Computed values

We ran EAM (force field) on Pt3Co3Al2 (Pmmm) (remark: doubtful: it relaxed to a cell whose proportions differ from the given one's by over 8%) and found that its frequency of the lowest Γ-point optical mode (negative values denote imaginary frequencies) is 81.00 cm^-1.
When ordered TaW0.8Mo0.2 (P4/mmm) is calculated with PBEsol, the mean atomic volume is 16.5 Å^3/atom.
We ran r2SCAN on Au2In2SnSb (R3m) and found that its mean atomic volume is 24.8 Å^3/atom.
We ran LDA+U on Fe2Se3O12 (P21/c) (remark: not the ground state) and found that its mean atomic volume is 12.8 Å^3/atom.